rVV10 predicts that Hf2S3Te [P3m1] has a DOS within ~0.2 eV of E_F of 0.402 states/eV per atom.

r2SCAN gives Co2NiSi6 [I4/mmm] (ε_[110] = +2%, uniaxial) a DOS within ~0.2 eV of E_F of 0.234 states/eV per atom.

LDA predicts that Hf2AgIn [P4mm] has a DOS within ~0.2 eV of E_F of 0.661 states/eV per atom and an average Fermi velocity of 3.592 10⁵ m/s.

optB86b-vdW gives VNBr [Cmmm] (under 6 GPa pressure) a DOS within ~0.2 eV of E_F of 0.447 states/eV per atom, a spin polarisation near the Fermi level of 52.54 % and a largest on-site spin moment of 0.858 μB.

r2SCAN gives AgIn [Pm-3m] (using the AgCd cell parameters) a DOS within ~0.2 eV of E_F of 0.347 states/eV per atom, an average Fermi velocity of 12.37 10⁵ m/s, an elastic tensor component C11 of 98.01 GPa, an elastic tensor component C12 of 119.8 GPa and an elastic tensor component C44 of 8.23 GPa.

PBE gives Zr3Mo3Bi2 [R32] ((0001) in-plane biaxial strain of -1%) (remark: doubtful) a DOS within ~0.2 eV of E_F of 0.615 states/eV per atom.

PBE+D3(BJ) predicts that VPtSe4 [C2/m] has a DOS within ~0.2 eV of E_F of 0.404 states/eV per atom, a spin polarisation near the Fermi level of 60.88 % and a largest on-site spin moment of 1.306 μB.

r2SCAN gives tricesium antimonide [P63/mmc] (remark: doubtful) a DOS within ~0.2 eV of E_F of 0.143 states/eV per atom.

PBE gives Au2CdInSn [P-6m2] a DOS within ~0.2 eV of E_F of 0.397 states/eV per atom.

PBEsol+SOC predicts that indium metal [Im-3m] has a DOS within ~0.2 eV of E_F of 0.466 states/eV per atom, an average Fermi velocity of 14.86 10⁵ m/s, an elastic tensor component C11 of 42.12 GPa, an elastic tensor component C12 of 44.71 GPa and an elastic tensor component C44 of 11.15 GPa.

PBEsol predicts that AlNbO2Se2 [Cmmm] has a DOS within ~0.2 eV of E_F of 0.395 states/eV per atom.

PBEsol gives AuCu3-type YSn3 (remark: doubtful) a DOS within ~0.2 eV of E_F of 0.482 states/eV per atom.

rVV10 gives TiSnTe4 [P3m1] a DOS within ~0.2 eV of E_F of 0.640 states/eV per atom.

PBE predicts that TiMn2B6 [R-3m] has a DOS within ~0.2 eV of E_F of 0.428 states/eV per atom, a spin polarisation near the Fermi level of 3.17 % and a largest on-site spin moment of 2.053 μB.

r2SCAN predicts that zirconium(III) nitride [Fm-3m] (using the NbN cell parameters) has a DOS within ~0.2 eV of E_F of 0.286 states/eV per atom and an average Fermi velocity of 11.46 10⁵ m/s.

PBE gives MgAl3 [Cmmm] (+3% (001) biaxial strain, out-of-plane dimension fixed) a DOS within ~0.2 eV of E_F of 0.428 states/eV per atom and an average in-plane stress (tensile positive) of 3.788 GPa.

PBEsol gives B2 ruthenium monoaluminide [Pm-3m] (under 6 GPa pressure) a DOS within ~0.2 eV of E_F of 0.761 states/eV per atom and an average Fermi velocity of 5.760 10⁵ m/s.

PBE predicts that Fe5Ni [P-6m2] (remark: not the ground state; doubtful) has a DOS within ~0.2 eV of E_F of 1.347 states/eV per atom, a spin polarisation near the Fermi level of 13.03 %, a largest on-site spin moment of 1.424 μB, an intraband plasma frequency ω_p (isotropic average) of 4.824 eV, an ab-plane unscreened plasma frequency of 5.395 eV and a c-axis Drude plasma frequency of 3.406 eV.

RPBE gives epsilon-Cu3Sn [Pmmn] ((001) in-plane biaxial strain of -1.5%) a DOS within ~0.2 eV of E_F of 0.254 states/eV per atom.

r2SCAN predicts that NiCu3 [R-3m] ((0001) in-plane biaxial strain of +1%) has a DOS within ~0.2 eV of E_F of 0.514 states/eV per atom and an average Fermi velocity of 5.525 10⁵ m/s.

PBE predicts that rhombohedral Sb [R-3m] (-1% biaxial strain in the (0001) plane) (remark: doubtful) has a DOS within ~0.2 eV of E_F of 0.083 states/eV per atom.

MS2 gives rock-salt cadmium(II) telluride [Fm-3m] a DOS within ~0.2 eV of E_F of 0.400 states/eV per atom and an average Fermi velocity of 5.410 10⁵ m/s.

PBE predicts that V3CN2 [R32] has a DOS within ~0.2 eV of E_F of 0.633 states/eV per atom.

PBEsol predicts that GdPtHgMg [F-43m] has a DOS within ~0.2 eV of E_F of 0.616 states/eV per atom, a spin polarisation near the Fermi level of -5.44 % and a largest on-site spin moment of 6.980 μB.